DFT results

NiRhO2 [R-3m]
functional: r2SCAN+U
imaginary part of the interband dielectric function at 3 eV: 5.4
imaginary part of the interband dielectric function at 5 eV: 3.6